DFT results

crystal & symmetry & system & theory & result & expt. \\
\hline
TiZrSe$_{2}$Te$_{2}$ & P2/m, No. 10 & biaxially strained by -1.6% in the (001) plane & LDA & average DOS within approximately ±0.2 eV of the Fermi level 0.320 states/eV per atom; ΔE vs. the undeformed cell 3.634 meV per atom; average in-plane stress (σ$_{xx}$ + σ$_{yy}$)/2 (tensile > 0) -1.485 GPa & - \\
hexagonal FeSe & P63/mmc & - & RPBE & average DOS within approximately ±0.2 eV of the Fermi level 1.057 states/eV per atom; spin polarisation near the Fermi level -45.41 %; highest spin moment of any atom 2.409 Bohr magnetons & - \\
SnSSe & P-6m2, No. 187 & lattice fixed to that of WSSe & PBE+D3(BJ) & average DOS within approximately ±0.2 eV of the Fermi level 0.454 states/eV per atom & - \\
FeNi9 & P-6m2 & - & revPBE & average DOS within approximately ±0.2 eV of the Fermi level 1.710 states/eV per atom; spin polarisation near the Fermi level -80.27 %; highest spin moment of any atom 2.533 Bohr magnetons & Fe0.1Ni0.9 (alloy, Fm-3m): ordered moment 2.58 μB (polycrystal, for Fe, 298 K, disordered, neutron scattering) \\
CuIr & P4/mmm, No. 123 & lattice fixed to that of NiCu & WC & average DOS within approximately ±0.2 eV of the Fermi level 1.115 states/eV per atom; avg. Fermi velocity v$_{F}$ 4.488 10⁵ m/s & - \\
NiAs-type VS & P63/mmc & - & r²SCAN & average DOS within approximately ±0.2 eV of the Fermi level 0.742 states/eV per atom; avg. Fermi velocity v$_{F}$ 3.461 10⁵ m/s & - \\
Ti$_{5}$Te$_{2}$Se$_{2}$ & C2/m, No. 12 & biaxially strained by -1.2% in the (100) plane & PBEsol & average DOS within approximately ±0.2 eV of the Fermi level 0.705 states/eV per atom; ΔE vs. the undeformed cell 2.281 meV per atom; average in-plane stress (σ$_{xx}$ + σ$_{yy}$)/2 (tensile > 0) -1.690 GPa & - \\
HfTa2Nb2N5 & I4mm & - & revTPSS & average DOS within approximately ±0.2 eV of the Fermi level 0.351 states/eV per atom & - \\
NiRu & P4/mmm, No. 123 & +3% uniaxial deformation along [100] & WC & average DOS within approximately ±0.2 eV of the Fermi level 1.343 states/eV per atom; avg. Fermi velocity v$_{F}$ 3.830 10⁵ m/s & - \\
L12 Ga$_{3}$Sc & Pm-3m, No. 221 & - & PBE+SOC & average DOS within approximately ±0.2 eV of the Fermi level 0.420 states/eV per atom; avg. Fermi velocity v$_{F}$ 6.928 10⁵ m/s & - \\
PtIrSi$_{2}$ & Pmn2$_{1}$, No. 31 & -0.75% uniaxial deformation along [010] & PBEsol & average DOS within approximately ±0.2 eV of the Fermi level 0.128 states/eV per atom; ΔE vs. the undeformed cell 0.989 meV per atom; applied uniaxial stress (σ > 0 for tension) -2.920 GPa & - \\
RuNiAl3 & I4mm & +2% biaxial strain in the (110) plane & LDA (VWN) & average DOS within approximately ±0.2 eV of the Fermi level 0.312 states/eV per atom & - \\